Calculated properties

1. In₆Au₃Cu₂Co (P2/m): WC (remark: doubtful: it includes the strain energy of another functional's geometry) energy of mixing from CoAuIn2 and CuAuIn2 in the Cmmm structure -18.74 meV/atom